Simulation summary

| Crystal | Symmetry | Case | Functional | Remark | Substitution energy [eV] |
|---|---|---|---|---|---|
| AlInN4Sc2 | Cmmm, no. 65 | Mg substituting for Al, 1/6 substitution | MACE-MPA-0 (machine-learned potential) | - | 0.4 |
| L12 Rh3V | - | Ce substituting for vanadium, 1/8 substitution | r²SCAN | - | -0.3 |
| LaO6RuSb | P312, no. 149 | Fe substituting for Ru, 1/6 substitution | GGA-PBEsol | - | -0.6 |
| tetragonal manganese mononitride | - | Sb substituting for Mn, 1/16 substitution | r²SCAN+rVV10 | - | 3.9 |
| G-phase Al12Mn | - | Bi substituting for Mn, 1/4 substitution | OFR2 | doubtful: it includes the strain energy of another functional's geometry | 5.2 |
| MgPb3S4 | C2/m | Ag substituting for Mg, 1 in 6 | HSE06 | - | 3.1 |
| wurtz-stannite Ag2CdGeS4 | - | Mo substituting for Ag, 1/8 substitution | GGA-PBEsol | - | 2.1 |
| HfZr2TiSe8 | P3m1 | In substituting for Zr (site 1 of 2), 1 in 8 | SOGGA | doubtful: it includes the strain energy of another functional's geometry | 3.6 |
| FeIr3 | Pm-3m, no. 221 | In substituting for Ir, 1/24 substitution | r²SCAN+rVV10 | doubtful: it includes the strain energy of another functional's geometry | 0.4 |
| Ruddlesden-Popper Ba2ZrO4 | I4/mmm | Cs substituting for Ba, 1 in 10 | GGA-PBEsol | - | 4.4 |
| Ga6SeTe5 | - | Hg substituting for Ga (site 2 of 6) in a sheet, 1/18 substitution | MACE-MPA-0 (machine-learned potential) | - | 0.7 |
| cubic potassium hexafluoromanganate(IV) | - | Cs substituting for K, 1/8 substitution | r²SCAN | - | 0.1 |
| wolframite-type scandium niobate | P2/c, no. 13 | In substituting for Sc, 1/4 substitution | AM05 | doubtful: it includes the strain energy of another functional's geometry | 5.1 |
| Al2CuNiPt2Ti2 | P-4m2, no. 115 | Ag substituting for Ni, 1/4 substitution | HSE06 | - | 1.0 |
| Sr3In7Ga4 | P-1 | Hg substituting for In (5-fold site), 1 in 14 | r²SCAN+SOC | doubtful: it includes the strain energy of another functional's geometry | -0.1 |
| VMo7 | P4/mmm | Ta substituting for V, 1 in 4 | SevenNet-l3i5 (machine-learned potential) | - | -0.6 |